1. SrMg₆Ag₆ (space group Immm): r2SCAN interband contribution to ε_2 at 0.5 eV 140, interband contribution to ε_2 at 0.75 eV 69, interband contribution to ε_2 at 1 eV 35, interband contribution to ε_2 at 1.25 eV 18, interband contribution to ε_2 at 1.5 eV 10, interband contribution to ε_2 at 2 eV 5.3